PET-OMat-S (machine-learned potential) predicts that tetragonal SrNi2Si2N (I4/mmm) has a bulk modulus of 123 GPa.
PET-OMAD-S (machine-learned potential) gives La2ScAg (P4mm) a bulk modulus of 39 GPa.
rVV10 gives monoclinic In4SeS7 (Cm) a bulk modulus of 38 GPa.
HSEsol gives V5Al (Cmmm) a bulk modulus of 196 GPa.
DFT (PBEsol) predicts that trigonal NaLiBe2P2 (P-3m1) has a bulk modulus of 55 GPa.
SevenNet-l3i5 (machine-learned potential) gives orthorhombic Fe4PdNi5 (Pmmm) a bulk modulus of 217 GPa.
DFT (PBEsol) predicts that Ta2Mo4RuIr (Pmmm) has a bulk modulus of 281 GPa.
Stillinger-Weber (force field) predicts that orthorhombic Hg3Zn2SeTe4 (Imm2) has a bulk modulus of 48 GPa.
MACE-MPA-0 (machine-learned potential) gives hexagonal Zr3Co2PdAl3 (P-62m) a bulk modulus of 138 GPa.
DFT-LDA predicts that trigonal CsNa5Bi2 (P3m1) has a bulk modulus of 16 GPa.
r2SCAN meta-GGA predicts that hexagonal K2HfF6 (P-62m) has a bulk modulus of 63 GPa.
CHGNet 0.3.0 (machine-learned potential) gives HfMnO4 (P2/c) (remark: not the ground state) a bulk modulus of 148 GPa.
PET-OMat-S (machine-learned potential) predicts that FeCoPt4Ni3 (Cm) has a bulk modulus of 170 GPa.
PET-OMAD-S (machine-learned potential) gives monoclinic Cs2AuCuSe2 (C2/m) a bulk modulus of 16 GPa.
SevenNet-0 (machine-learned potential) gives monoclinic BaAgF6 (C2/m) (remark: doubtful) a bulk modulus of 51 GPa.
DFT (PBEsol) predicts that tetragonal Sc2Co2GeSi (P4mm) has a bulk modulus of 127 GPa.